Computed values

a-InZnO (In:Zn = 1:1), O atom (bonded to 4 In; 2.89 Å from the defect) at an O vacancy holding two H (charge +2; as one H on metal and a hydroxyl; the missing O was bonded to 4 In; nearest metals In at 2.0 Å, In at 2.1 Å, In at 2.4 Å, In at 2.6 Å and In at 3.5 Å)
functional: r2SCAN
remark: not checked against measurements; a learned potential made the glass; without the cell's charged background, about 0.2 eV higher per unit of positive charge; with the core hole its sign may differ
initial-state O 1s binding-energy shift (relative to its element's mean in the defect-free film): -0.05 eV
initial-state O 1s binding-energy shift (relative to the same atom without the defect): -0.02 eV

moly disilicide in I4/mmm, isolated 1.17 nm thick (001) slab, 9-atomic-layer slab, Si-terminated on both sides, unrelaxed spacing of 1.29 Å to the subsurface Mo layer, ordered F adlayer of 9.7 atoms/nm² on the top surface
functional: r2SCAN
relaxed interlayer spacing (layers 1 and 2 from the top): 1.295 Å
relaxed interlayer spacing (layers 2 and 3 from the top): 1.269 Å
relaxed interlayer spacing (layers 3 and 4 from the top): 1.316 Å

amorphous InGaZnO4 (a-InGaZnO4), Zn atom (bonded to 5 O at 1.98 to 2.35 Å), defect-free, melt-quenched sample 1
functional: r2SCAN with semicore states
remark: such values missed their lab check; a learned potential made the glass
quadrupole coupling C_Q of ⁶⁷Zn: 16.8 MHz

gas-phase ion-pair dissociation e⁻ + IrH(CO)3 → Ir(CO)3⁺ + H⁻ + e⁻
functional: CCSD(T)//ωB97X-D3(BJ)
remark: not checked against measurements
thermochemical threshold energy at 0 K: 10.27 eV

amorphous Ga2O3 (a-Ga2O3), O atom (bonded to 3 Ga; 3.71 Å from the defect) at an O vacancy (charge +2; the missing O was bonded to 3 Ga; nearest metals Ga at 2.4 Å, Ga at 2.5 Å, Ga at 2.6 Å, Ga at 3.5 Å and Ga at 3.5 Å)
functional: r2SCAN
remark: such values missed their lab check; a learned potential made the glass; includes a lasting rearrangement of the glass
quadrupole coupling C_Q of ¹⁷O: 4.43 MHz
field-gradient asymmetry η: 0.68

H-doped β-Ga2O3 (C2/m, 1.11% of O sites substituted, 6.3×10²⁰ cm⁻³), ordered array of neutral impurities, 3 nearest-neighbor Ga of which 1 tetrahedral, pure host's r2SCAN lattice, local symmetry Cs, spin-orbit coupling neglected
functional: TASK on r2SCAN geometries
remark: the same calculation in HSE06 missed its lab check; another form is close in energy, and other methods may prefer it
computed change in the band gap on doping (between the host-like band edges): 0.050 eV

Au on W(110) in pseudomorphic registry
functional: r2SCAN+rVV10
lower principal misfit strain (positive if stretched) (against its own fcc (111)): -11.0 %
higher principal misfit strain (positive if stretched) (against its own fcc (111)): 9.0 %
biaxial misfit strain (positive if stretched) (against bcc (110) at the same volume per atom): -2.9 %

gaseous SnBrI3, name: bromotriiodotin
functional: ωB97X-D3(BJ)
Sn-Br distance: 2.438 Å
Sn-I distance (center to ligand): 2.611 Å
smallest Br-Sn-I angle: 108 degrees
largest Br-Sn-I angle: 109 degrees
smallest I-Sn-I angle: 110 degrees
largest I-Sn-I angle: 111 degrees

elemental silicon-I, Ge(Si)-Fe(i), charge +1, spin 3/2, about Cs symmetry, nucleus: Si with 4 Si at 2.36 to 2.42 Å and 1 Fe at 2.71 Å, 2.71 Å from the atom with the most spin, mean of 2 alike
functional: HSE06
net spin on the atom (in its Voronoi cell): 0.010 electrons
net s spin on the atom (in its PAW sphere): 0.002 electrons
net p spin on the atom (in its PAW sphere): 0.004 electrons
net d spin on the atom (in its PAW sphere): 0.001 electrons

aqueous oxidation of the Si-H bond of Si(BH3⁻)(SiH3)(OH)-H (a cluster model of silicon with boron) by peracetic acid, extra explicit H2O: 3, etchant: 1 mol/L, mechanism: one-step oxidation
functional: PBE0-D3(BJ)/SMD//B3LYP-D4
remark: this method missed its lab check
Gibbs energy of the reactant complex relative to the separated reactants (25 °C): 16.3 kJ/mol
Gibbs energy of the transition state relative to the separated reactants (Si-O forms, H-O forms, Si-H breaks and O-O breaks, 25 °C): 80.7 kJ/mol
Gibbs energy of the product complex relative to the separated reactants (25 °C): -422.9 kJ/mol

non-crystalline In–Ga–Zn oxide with [In]:[Ga]:[Zn] = 3:1:1, In atom (bonded to 5 O; 3.67 Å from the defect) at an O vacancy (charge +2; the missing O was bonded to 2 In and 1 Zn; nearest metals In at 2.6 Å, In at 2.6 Å, Zn at 2.9 Å, Ga at 3.1 Å and In at 3.5 Å)
functional: r2SCAN
remark: not checked against measurements; a learned potential made the glass; includes a lasting rearrangement of the glass; without the cell's charged background, about 0.2 eV higher per unit of positive charge; with the core hole its sign may differ
initial-state In 1s binding-energy shift (relative to its element's mean in the defect-free film): -0.13 eV
initial-state In 1s binding-energy shift (relative to the same atom without the defect): -0.02 eV

amorphous SiO2 slab terminated with OH at an areal density of 4.1 nm⁻², etch step (*O)3SiF + ClF3(g) → (*O)2SiF2 + *OClF2 (ClF3 breaking the Si-O back bond), site: Si, initial bonds: F 1.59 Å, O 1.60 Å, O 1.61 Å, O 1.63 Å, bond broken: 1.63 Å, cell area: 1.45 nm²
functional: r2SCAN+rVV10
remark: one patch of a glass that a learned potential made; one site of one small amorphous model; the reference surface relaxed to a lower form; the surface is metastable, as it has a lower form
length of the new Si-F bond in the product: 1.57 Å
length of the new O-Cl bond in the product: 1.72 Å

monoclinic (P21/c) HfO2 with La on 6.25% and Al on 6.25% of cation sites and compensating vacancies on 3.12% of O sites, fully relaxed, single Hf28La2Al2O62 SQS
functional: r2SCAN+rVV10
remark: not checked against measurements
shortest edge of the pseudocubic cell: 5.094 Å
middle edge of the pseudocubic cell: 5.180 Å
longest edge of the pseudocubic cell: 5.272 Å

the gas-phase reaction Rh(MeCp)(chd) → Rh(MeCp) + chd, chd: 1,3-cyclohexadiene
functional: a collision-limit estimate on PBE0-D3(BJ)
remark: not checked against measurements
log10 of an upper bound on the high-pressure rate constant in s⁻¹ (200 °C): -15.7
log10 of an upper bound on the high-pressure rate constant in s⁻¹ (300 °C): -9.3
log10 of an upper bound on the high-pressure rate constant in s⁻¹ (400 °C): -4.8

WSi2 in I4/mmm, randomly placed W vacancies, 3.2 per 100 lattice sites, or 10% of the W sites
functional: PBEsol
density of states at the Fermi level: 0.10 states/(eV atom)

NH2/NH-terminated amorphous Si3N4 (4.3 NH2/nm², 4.3 NH/nm²), reaction N-H* + Si2H6 → N-SiH2(SiH3)* + H2, 1.16 nm² periodic slab, gas held at 10 Pa
functional: transition-state theory on r2SCAN+rVV10
remark: not checked against measurements; its edge-sharing tetrahedra may be unusually reactive; one patch of a glass that a learned potential made; the slab has a lower form
log10 of the prefactor of desorption of the gaseous product in s⁻¹ (250 °C): 12.6
log10 of the rate constant of desorption of the gaseous product in s⁻¹ (250 °C): 12.9

a-In-Ga-Zn-O (In:Ga:Zn = 3:2:1) containing an H_i defect, 174-atom model no. 8
functional: HSE06 (relaxed in HSE06) + transition-state theory with r2SCAN prefactors
remark: a learned potential made the glass; the activation energy is too high, to judge by measurements
activation energy of the defect's diffusivity (charge +1, 100 to 400 °C): 1.02 eV
log10 of the diffusivity's Arrhenius prefactor in cm²/s (charge +1, 100 to 400 °C): -1.9

gas-phase reaction Be(OEt)2 → Be(OH)(OEt) + C2H4
functional: ωB97M-V//PBE0-D3(BJ)
remark: not checked against measurements
reaction enthalpy at 298 K: 50.6 kJ/mol
Gibbs energy of reaction at 298 K and 1 bar: 3 kJ/mol
Gibbs energy of reaction at 500 K and 1 bar: -33 kJ/mol
Gibbs energy of reaction at 700 K and 1 bar: -69 kJ/mol

amorphous SiCN:H with a hydrogen content of 39 at.% (simulation cell Si36N22C28H54), reaction Si-N + H2S → Si-SH + H-N of one molecule with one Si-N bond, one typical site, r(Si–N) = 1.75 Å, CN of attacked Si = 1 N + 3 C, CN of leaving N = 3 Si, θ(Si–N–Si) = 119°, 143° from the reacting bond
functional: rev-vdW-DF2 on r2SCAN+rVV10 geometries
remark: the same calculation in r2SCAN+rVV10 missed its lab check on reaction energies; the glass is a bond-switching model
reaction energy (from the free gas and the empty glass, negative if favourable): 0.33 eV

the reaction Ir(MeCp)(cod)(g) + 127/8 O2(g) → Ir(s) + 14 CO2(g) + 23/4 H2(g) + 15/4 H2O(g), cod: 1,5-cyclooctadiene
functional: rev-vdW-DF2
remark: this method missed its lab check, putting depositions too far uphill
electronic reaction energy: -64.03 eV
reaction free energy with each gas at 1 bar (200 °C): -68.53 eV
reaction free energy with each gas at 1 bar (300 °C): -69.34 eV
reaction free energy with each gas at 1 bar (400 °C): -70.17 eV

HfP2 in Pnma
functional: rev-vdW-DF2
remark: not checked against measurements
harmonic enthalpy of formation at 298 K (from solid Hf and black phosphorus): -0.976 eV/atom

gas-phase reaction SnCl2(NHMe2) → SnCl2 + HNMe2
functional: a collision-limit estimate on PBE0-D3(BJ)
remark: not checked against measurements
log10 of an upper bound on the high-pressure rate constant in s⁻¹ (200 °C): 6.2
log10 of an upper bound on the high-pressure rate constant in s⁻¹ (300 °C): 8.3
log10 of an upper bound on the high-pressure rate constant in s⁻¹ (400 °C): 9.8

scission of Al(C2H5)F2* into Al(C2H5)F* and F* on γ-TiAl(110) terminated by Al
functional: r2SCAN+rVV10//rev-vdW-DF2
remark: the same calculation in rev-vdW-DF2 missed its lab check; the slab's lower magnetic state isn't used
activation barrier from the adsorbed reactant: 0.71 eV
energy of the transition state relative to the gas-phase reactant: -1.55 eV

one Ta atom on free-standing monolayer 1H-MoS2 with Nb in place of one Mo
functional: RPBE on r2SCAN+rVV10 geometries
remark: not checked against measurements; assumes that the spin changes freely; a lower state that displaces an atom of the sheet isn't counted
barrier to pass through the sheet from its deepest site: 2.46 eV

wurtzite gallium mononitride in P6_3mc, Cr(i) center, chemical potentials referenced to the elemental phases
functional: HSE06
remark: a lower state may be missing; a hybrid suits this metal reservoir poorly; not checked against measurements
formation energy with Fermi level in mid gap: 4.38 eV
most stable charge with Fermi level in mid gap: 2 e
formation energy with Fermi level at valence band top (charge +3): -0.20 eV
formation energy with Fermi level at valence band top (charge +2): 1.16 eV
formation energy with Fermi level at valence band top (charge +1): 3.59 eV
formation energy with Fermi level at valence band top (charge 0): 6.62 eV

near-interface oxygen vacancy in a-HfO2/a-InGaZn4O7, layer: amorphous HfO2, distance from interface 2: 3.1 Å, bonded atoms: 3 Hf + 1 Zn
functional: HISS
remark: one site in one model; one charge is only metastable; the same calculation in HSE06 missed its lab check
transition level above valence band of amorphous InGaZn4O7 (+1/0): 4.23 eV

cluster of 4 Ru atoms on the bare monoclinic ZrO2(-111) surface, most stable configuration found, no reaction with the surface
functional: rev-vdW-DF2
remark: the same calculation in r2SCAN+rVV10 missed its lab check; rests on an intact structure that is metastable against reacting with the surface
binding energy per atom against isolated adatoms (positive if bound): 1.32 eV
energy to detach one atom as an isolated adatom: 2.14 eV

180° domain wall on (100) in polar orthorhombic (Pca21) HfO2, with the tetragonal pattern reversed and the polar layers in register
functional: HSE06 on r2SCAN+rVV10 geometries
remark: not checked against measurements
computed band gap (of a single domain, on the supercell's k-mesh): 6.11 eV
computed band gap (with the walls, on the supercell's k-mesh): 6.12 eV
valence band edge relative to a single domain's: -0.03 eV
conduction band edge relative to a single domain's: -0.02 eV

layered hexagonal AlN alloyed with Y (16.7% of the cation sublattice), flat layers imposed, fully relaxed, single Al40Y8N48 SQS
functional: HSE06 on r2SCAN+rVV10 geometries
remark: not checked against measurements
energy relative to the wurtzite phase: 230.0 meV per formula unit

Si–C bond cleavage in the SiC or SiCO cluster model SiF3-CH(SiH3)2 by OH⁻ in aqueous solution, 3 additional explicit H₂O, etchant at 1 mol L⁻¹, associative reaction path
functional: B3LYP-D4/C-PCM
remark: this method missed its lab check
Gibbs energy rise at 25 °C (between the two points that set ωB97M-V's barrier): 136.1 kJ/mol

non-crystalline In–Ga–Zn oxide with [In]:[Ga]:[Zn] = 1:4:1, O atom (bonded to 1 In and 2 Ga; 1.86 Å from the defect) at an O vacancy holding two H (charge +2; as one H on metal and a hydroxyl; the missing O was bonded to 1 In and 2 Ga; nearest metals Ga at 1.6 Å, Ga at 2.0 Å, In at 2.6 Å, Ga at 3.2 Å and Ga at 3.3 Å)
functional: r2SCAN
remark: such values missed their lab check; a learned potential made the glass
quadrupole coupling C_Q of ¹⁷O: 4.96 MHz
field-gradient asymmetry η: 0.13

gas-phase ligand exchange Pt(MeCp)(CH3)3 + Zn(C2H5)2 → Pt(C2H5)(MeCp)(CH3)2 + Zn(C2H5)(CH3)
functional: ωB97M-V//ωB97X-D3(BJ)
Eckart tunneling factor at the highest transition state (100 °C): 1
Eckart tunneling factor at the highest transition state (200 °C): 1
Eckart tunneling factor at the highest transition state (300 °C): 1
Eckart tunneling factor at the highest transition state (400 °C): 1